Computed values

Calculations on tetragonal GeO8Si3 in P-4m2, #115 with rigid-ion Morse (force field) yield a volume of 17.9 Å³ per atom.